clean rutile GeO₂ (110) surface, ordered monolayer of the amine C6H7N (R-NH2 → RNH2*, R = phenyl)
functional: rev-vdW-DF2
remark: this kind of calculation missed its lab check; sensitive to the slab's thickness; at one density or more, not every molecule is bonded to the surface
surface coverage that minimizes the energy per molecule (out of 2.8, 3.74 and 4.2): 2.80 molecules/nm²

OH-terminated 4H-SiC(0001), one OH per outermost Si atom, ordered monolayer of the aminosilane C8H21NSi (O-H* + R-SiMe2(NMe2) → O-SiMe2R* + HNMe2, R = butyl)
functional: rev-vdW-DF2
remark: this kind of calculation missed its lab check; on the hexagonally stacked one of this polytype's two terraces; at one density or more, the reference surface relaxed to a lower form
surface coverage that minimizes the energy per molecule (out of 2.04, 2.44 and 3.05): 2.04 molecules/nm²

clean hexagonal La₂O₃(0001), ordered monolayer of the sulfonic acid C8H18O3S (R-SO3H → RSO3* + H*, R = octyl, H* on a surface anion)
functional: optB88-vdW on rev-vdW-DF2 geometries
remark: this kind of calculation missed its lab check; at one density or more, includes a rearrangement of the surface
surface coverage that minimizes the energy per molecule (out of 2.99, 3.74 and 4.99): 3.74 molecules/nm²

bare anatase TiO2(101), ordered monolayer of the phosphonic acid C12H24F3O3P (R-PO(OH)2 → RPO3H* + H*, R = 12,12,12-trifluorododecyl, H* on a surface anion)
functional: rev-vdW-DF2
remark: this kind of calculation missed its lab check; at one density or more, protons moved, so the layer isn't quite the equation's product
surface coverage that minimizes the energy per molecule (out of 2.58, 3.45 and 3.88): 2.58 molecules/nm²